Task: estimate the r2SCAN+rVV10 result for perovskite PbTiO3 ((111) film at -2% biaxial strain, space group P1) (remark: not checked against measurements; functionals give different space groups; one mode may be slightly unstable).
Answer: Ti effective coordination number 5.2, maximum atomic displacement of Ti relative to its ideal position 0.24 angstrom and maximum atomic displacement of O relative to its ideal position 0.03 angstrom